Calculated properties

Calculations on Os2LuSi2 (I4/mmm) (+3% biaxial strain in the (100) plane) with PET-OMat-S (machine-learned potential) yield an energy relative to the unstrained structure of 26.25 meV/atom and an average in-plane stress (tensile positive) of 8.062 GPa.

With Stillinger-Weber (force field), we obtain for an ultrathin sheet of ordered MoS0.5Se1.5 (+3% uniaxial strain along a shortest lattice vector) an energy relative to the unstrained structure of 8.189 meV/atom and a uniaxial stress as force per unit width (positive for tension) of 2.792 N/m.

Calculations on IrRu2TiO8 (P2/m) (-0.8% uniaxial strain along [100]) with SevenNet-0 (machine-learned potential) yield an energy relative to the unstrained structure of 0.188 meV/atom and an axial stress under uniaxial loading (tensile positive) of -0.699 GPa.

Calculations on SnTiSr2O6 (I4/m) (+3% uniaxial strain along [001]) with DFT (PBE) yield an energy relative to the unstrained structure of 7.166 meV/atom and an axial stress under uniaxial loading (tensile positive) of 5.838 GPa.

With MACE-MPA-0 (machine-learned potential), we obtain for ordered Ge0.75Sn0.25Se0.875Te0.125 (Pm) (+3% biaxial strain in the (001) plane) an energy relative to the unstrained structure of 2.627 meV/atom and an average in-plane stress (tensile positive) of 0.476 GPa.

Calculations on ordered Mg0.125Zn0.875O (R3m) (-1.5% biaxial strain in the (10-10) plane) with rigid-ion Morse (force field) yield an energy relative to the unstrained structure of 2.894 meV/atom and an average in-plane stress (tensile positive) of -2.624 GPa.

With MEAM (force field), we obtain for Ni3Co3FeMn (P-4m2) (+2.4% biaxial strain in the (001) plane) an energy relative to the unstrained structure of 9.365 meV/atom and an average in-plane stress (tensile positive) of 5.284 GPa.

With WC, we obtain for hexagonal Gd2O3 (+1% biaxial strain in the (0001) plane) (remark: doubtful: it includes the strain energy of another functional's geometry) an energy relative to the unstrained structure of -1.027 meV/atom.

With Stillinger-Weber (force field), we obtain for an ultrathin sheet of ordered W0.5Mo0.5Se2 (+3.6% uniaxial strain in its plane, at right angles to a shortest lattice vector) an energy relative to the unstrained structure of 13.96 meV/atom and a uniaxial stress as force per unit width (positive for tension) of 3.904 N/m.

With PET-OMAD-S (machine-learned potential), we obtain for AlIn2Y2N5 (R-3m) (+3% biaxial strain in the (0001) plane, other dimensions held) an energy relative to the unstrained structure of 28.05 meV/atom and an average in-plane stress (tensile positive) of 11.44 GPa.

With SevenNet-l3i5 (machine-learned potential), we obtain for ordered In0.4Ga0.4Al0.2Sb (Imm2) (-1.5% biaxial strain in the (001) plane) an energy relative to the unstrained structure of 2.303 meV/atom and an average in-plane stress (tensile positive) of -0.761 GPa.

With SevenNet-l3i5 (machine-learned potential), we obtain for Cu3S2Se (P-6m2) (-3% biaxial strain in the (0001) plane) an energy relative to the unstrained structure of 19.96 meV/atom and an average in-plane stress (tensile positive) of -6.236 GPa.